When BaRh2GeAs (space group I4mm) (+3% biaxial strain in the (001) plane) is calculated with HISS+SOC, the electronic density of states near the Fermi level (within about 0.2 eV) is 0.374 states/eV per atom, the E(ε) − E(0) is 19.35 meV per atom and the average in-plane normal stress (+ tensile, − compressive) is 4.619 GPa. We ran TPSS on In2Al2AsBi3 (space group P-4m2) and found that its calculated band-gap energy is 0.00 eV.